Simulation summary

- VIrRhCo in P2/m, #10: PBEsol elastic-constant Debye temperature TD 532.2 K
- NbCoGe in Pnma, #62, (0 0 1) surface plane, film 7.1 angstroms in thickness: r2SCAN electronic DOS in a window of about ±0.2 eV centered on the Fermi energy 1.012 states/eV per atom